DFT results

* BaBiAs in C2/m: r2SCAN+rVV10 ε_2^inter(0.5 eV) 38, ε_2^inter(0.75 eV) 28, ε_2^inter(1 eV) 21, ε_2^inter(1.25 eV) 15, ε_2^inter(1.5 eV) 16, ε_2^inter(2 eV) 11
* AgPdLaSi2 in I-4m2: r²SCAN C11 182 GPa, C12 62.7 GPa, C13 91.1 GPa, C33 177 GPa, C44 72.0 GPa, C66 53.6 GPa
* CaLaRh2Ga4 in Amm2: r²SCAN (remark: metallic, and in good metals electrons carry most of the heat) Pugh's ductility index (B/G) 2.74, speed of sound (longitudinal) 3.99 km/s, shear wave velocity 1.97 km/s, mean sound velocity v_m 2.22 km/s, Debye temperature θ_D 245 K, κ_L,min 0.61 W/(m·K)
* C12H22N2O2S2 in P-1: r2SCAN+rVV10 C24 -1.3 GPa, C25 0.0 GPa, C26 1.8 GPa, C34 2.0 GPa, C35 3.3 GPa, C36 1.8 GPa